First-principles data

r²SCAN+rVV10 predicts that Tl3BiTe (P21/m) has a ΔE_f of -0.18 eV atom⁻¹.
HSE06 predicts that KZnScTe3 (Cmcm) has a ΔE_f of -1.16 eV atom⁻¹.
r2SCAN gives Hf2S3 (C2/m, monoclinic) a ΔE_f of -1.76 eV atom⁻¹.
r2SCAN gives MnHf24Ge15 (Imm2, orthorhombic) a ΔE_f of -0.70 eV atom⁻¹.
r2SCAN predicts that spinel Rh2NiS4 has a ΔE_f of -0.59 eV atom⁻¹.
r2SCAN gives Mo8W56O (Cm, monoclinic) (treated as non-magnetic) a ΔE_f of 0.01 eV atom⁻¹.
r2SCAN predicts that InScO3 (R-3, rhombohedral) has a ΔE_f of -2.82 eV atom⁻¹.
r2SCAN predicts that BiAg2Tb5 (I4/mcm, tetragonal) has a ΔE_f of -0.45 eV atom⁻¹.
As measured, Ti2Y2O7 (Fd-3m) has a formation enthalpy of -3874 kJ/mol (298 K). r²SCAN+U predicts that pyrochlore Ti2Y2O7 has a ΔE_f of -3.68 eV atom⁻¹.
optB86b-vdW gives Al15InAs16S48 (Cm, monoclinic) a ΔE_f of -0.60 eV atom⁻¹.
r2SCAN gives CsMo3S3 (P63/m) a ΔE_f of -0.98 eV atom⁻¹.
HSE06 gives Ta4Ba5O15 (P-3m1, trigonal) a ΔE_f of -3.12 eV atom⁻¹.